Calculated properties

Formula	Symmetry	Functional	Result
CaLaMg2Ag4	R-3m	DFT-r2SCAN	ρλ along the worst axis 18.8 ×10⁻¹⁶ Ω m²
TlTiVO6	P42nm	r2SCAN+SOC	SOC-induced valence-band spin splitting 0.00 meV; SOC-induced conduction-band spin splitting 0.00 meV
Ag3GeO4	P-43n	DFT-r2SCAN	mean Bader basin volume V_Bader of Ag 17.3 Å³; mean Bader basin volume V_Bader of Ge 7.8 Å³; mean Bader basin volume V_Bader of O 12.4 Å³
Li3CeSb2	P-3m1	r2SCAN shifted to the HSE06 gap	calculated absorption onset energy minus bandgap 0.90 eV; photon energy at which the direct absorption coefficient reaches 10 μm⁻¹ 1.63 eV; linear absorption coefficient (direct transitions, 589 nm) 31 per μm; theoretical maximum power conversion efficiency of a 0.5 μm thick solar cell from direct absorption 8.2 %
Rh3Ir	Cmmm	DFT-r2SCAN	mean net atomic charge of Rh from Bader analysis 0.05 e; mean net atomic charge of Ir from Bader analysis -0.16 e
C16H18ClN3O	P-1	r2SCAN+rVV10	mean Bader basin volume V_Bader of C 9.2 Å³; mean Bader basin volume V_Bader of H 6.3 Å³; mean Bader basin volume V_Bader of O 16.8 Å³; mean Bader basin volume V_Bader of N 13.0 Å³; mean Bader basin volume V_Bader of Cl 32.0 Å³
Rb2NpO2Cl4	C2/m	r2SCAN+rVV10 shifted to the HSE06 gap	static index of refraction (electronic only) 1.72; high-frequency dielectric constant 2.96; refractive index at 589 nm 1.75; long-wavelength refractive-index anisotropy 0.031; Δn at 589 nm 0.050; V_d 33
LaMgRu2Ge2	P4mm	DFT-r2SCAN	minimum ruthenium–germanium bond distance d_min 2.45 Å; minimum magnesium–ruthenium bond distance d_min 2.83 Å; minimum lanthanum–ruthenium bond distance d_min 3.08 Å
ScPuO3	Pnma	r2SCAN+U	E_above_hull 0.0 meV atom⁻¹; calculated density 8.65 g/cm3
Ca4RuAg	C2/c	DFT-r2SCAN	Fermi-level DOS projected onto Ca 3d orbitals (per eV per Ca atom) 0.36; Fermi-level DOS projected onto Ru 4d orbitals (per eV per Ru atom) 0.65; Fermi-level DOS projected onto Ag 4d orbitals (per eV per Ag atom) 0.019
BiHgInS4	Imma	r2SCAN+rVV10	formation energy -0.5 eV per atom
Y2Ag2NpS6	C2/m	DFT-r2SCAN	hole mass along an axis tilted 10° from [101] 1.7 mₑ; hole mass along an axis tilted 5° from [10−1] 2.0 mₑ; hole eff. mass (b direction) 2.4 mₑ
Sc6RhAu5	Cmmm	DFT-r2SCAN	unscreened intraband plasma energy 4.79 eV; minimum principal-axis bare plasma energy ħω_p,min 4.20 eV; first (lowest) plasmon energy 12.05 eV; LSPR quality factor −ε′/ε″ (λ = 633 nm) 0.64; α_s (opaque sample) 40 %; light transmittance τ_v of a 10 nm layer 60 %
SrSb	P-62m	r2SCAN+rVV10	Pugh ratio (K/G) 1.71; v_l 3.70 km/s; shear sound velocity 2.12 km/s; average sound velocity 2.35 km/s; Debye temperature 210 K; amorphous limit of the lattice thermal conductivity 0.40 W/(m·K)
Na2CaPbO4	P2/m	DFT-r2SCAN	mean Bader basin volume V_Bader of Na 8.3 Å³; mean Bader basin volume V_Bader of Ca 11.3 Å³; mean Bader basin volume V_Bader of Pb 14.6 Å³; mean Bader basin volume V_Bader of O 16.2 Å³
K2NaMoF6	Fm-3m	r2SCAN+U	CBM effective mass 0.56 mₑ